DFT results

Within PBEsol, SnPtS₄ (P4̄m2, no. 115) is found to have an energy relative to the Imma ordering of -4.150 meV/atom and an orientationally averaged effective hole mass (harmonic average) of 0.928 m_0. Within LAK, TaVSi₆C₈ (Pm, no. 6) is found to have a mean density of states in a window of roughly ±0.4 eV centred on EF of 0.171 states/eV per atom, a degree of spin polarisation around EF of 10.18 % and a maximum atom-resolved spin moment of 0.917 μ_B. Within TM, Pd₃Sn₇ (Im3̄m, no. 229) (remark: doubtful) is found to have a mean density of states in a window of roughly ±0.4 eV centred on EF of 0.521 states/eV per atom. WMoIrCu (Pmm2, no. 25) (at 5 GPa) was studied in PBEsol, where its volume per atom equals 13.8 Å^3/atom. Within r²SCAN, Hf₄Ru₃Co (Pmmm, no. 47) is found to have a magnetic moment per atom of 0.16 μB per atom. Within PBEsol, CoPtNi₆ (P6̄m2, no. 187) (remark: without LO-TO splitting) is found to have a top zone-centre optical mode of 295 cm^-1. Within PBEsol, AgNi₂VS₄ (P4̄2m, no. 111) (+2% biaxial strain in the (001) plane) is found to have a magnetic moment per atom of 0.19 μB per atom. When Ni3Ge (Pm-3m) is measured, the formation enthalpy is -117 kJ/mol, or -0.303 eV/atom. Ni₃Ge (P6₃/mmc, no. 194) was studied in r2SCAN+rVV10, where its ΔEf equals -0.23 eV/atom.